[r²SCAN+rVV10] K2Se5 (dipotassium pentaselenide) (C2/m): mean electron mass = 0.45 electron masses
[r²SCAN+rVV10] FrAlSe2 (C2/c): mean electron mass = 0.25 electron masses
[r²SCAN+rVV10] K2ZrTeS2 (Cmcm): mean electron mass = 0.74 electron masses
[r²SCAN] KZnGaF6 (Imma): mean electron mass = 0.53 electron masses
[r²SCAN+U+rVV10] HgVBr2 (P2/c): mean electron mass = 0.38 electron masses
[r²SCAN] Sr2Cu2ZnO2Se2 (I4/mmm): mean electron mass = 0.19 electron masses
[r²SCAN+rVV10] PuI4 (P-1): mean electron mass = 23.00 electron masses
[r²SCAN] KBaYB6O12 (R3): mean electron mass = 0.58 electron masses
[r²SCAN+rVV10] Cs2AgCuCl4 (Fddd): mean electron mass = 0.44 electron masses
[r²SCAN+rVV10] C17H12FNO (P-1): mean electron mass = 6.10 electron masses
[r²SCAN+rVV10] LiTlHg2S4 (I-42m): mean electron mass = 0.15 electron masses
[r²SCAN] LaBiO2Te (I4mm): mean electron mass = 0.22 electron masses
[r²SCAN+rVV10] RbAgNdCl5 (C2/c): mean electron mass = 0.85 electron masses
[r²SCAN+rVV10] Sr(XeF2)3(PF6)2 (C2/m): mean electron mass = 3.90 electron masses
[r²SCAN+rVV10] Na2UGeSe4 (P2/m): mean electron mass = 5.70 electron masses
[r²SCAN] Lu2Zr2O7 (C2/m): mean electron mass = 0.51 electron masses